Computed values

Crystal  Space group  System  Theory  Remark  Result
ordered GeSe₀.₇₅S₀.₂₅  P-1, #2  titanium atom occupying a germanium lattice site (Ti_Ge), at the 2i position of the ordered alloy, a site surrounded by 1 S and 2 Se atoms at 2.53 Å on average  r2SCAN+rVV10 with HSE06 band edges  this method missed its lab check  most positive stable charge state 1 e; lowest stable charge state -1 e
V_O+H near the 4H-SiC(0001)/Al₂O₃ interface  -  d = 0.8 Å into a-Al₂O₃ from interface 1, 4H-SiC(0001) Si face / a-Al₂O₃  HSE06  one site in one model; shallow levels aren't counted; the passivant doesn't stay bonded at the defect; includes a wider rearrangement of the stack  favoured charge state with the Fermi energy at the 4H-SiC VBM 3 e; q(EF = EC), 4H-SiC -1 e